1. CmPt2 [Fd-3m, no. 227], uniaxial strain ε = +0.5% along [111]: rVV10 net spin moment 2.32 μ_B/atom
2. NbCo4Ti5 [P4/mmm, no. 123]: r²SCAN net spin moment 0.35 μ_B/atom
3. Na2PbMnP2O8 [P-3m1, no. 164]: HLE16 net spin moment 0.36 μ_B/atom
4. CoPdNi4 [C2/m, no. 12], uniaxial [100] strain of +3%, laterally clamped: PBEsol net spin moment 0.78 μ_B/atom
5. Ca2NiO3F [P4/nmm], on the lattice of Sr2NiO3F: HSE06 net spin moment 0.14 μ_B/atom
6. ErZn5 [P6/mmm, no. 191]: r²SCAN net spin moment 0.47 μ_B/atom
7. La2RuAlO6 [R-3, no. 148]: WC net spin moment 0.10 μ_B/atom
8. Mn3Pt7 [C2/m], -2% uniaxial strain along [010]: r²SCAN net spin moment 1.36 μ_B/atom
9. VWS3Se [P3m1]: optB86b-vdW net spin moment 0.13 μ_B/atom
10. MnN2Se2 [P-3m1], -3% biaxial strain in the (0001) plane: rev-vdW-DF2 net spin moment 0.51 μ_B/atom
11. TiVMn2S8 [P1]: HSE06 net spin moment 0.58 μ_B/atom
12. VPd3 [Fmmm, no. 69]: WC net spin moment 0.00 μ_B/atom